Computed values

Formula & Symmetry & Method & Shear modulus G [GPa] & Elastic modulus [GPa] \\
\hline
Fe$_{2}$Co$_{2}$Al & I4/mmm & r2SCAN & 109 & 276 \\
Ni$_{2}$AuSn$_{4}$ & R$\bar{3}$m & r2SCAN & 44 & 115 \\
Ni2SiTe2 & P63/mmc & r²SCAN+rVV10 & 11 & 29 \\
Mg$_{2}$Sn$_{2}$SbP$_{3}$ & C2 & r²SCAN+rVV10 & 26 & 67 \\
MgAl$_{2}$SiN$_{4}$ & Pc & r2SCAN & 121 & 301 \\
BiNb3O9 & P21/m & r2SCAN & 75 & 186 \\
ordered GeTe$_{0.5}$Se$_{0.5}$ & R$\bar{3}$m & r²SCAN+rVV10 & 49 & 114 \\
GdPaAs2 & P4/mmm & r2SCAN & 56 & 141 \\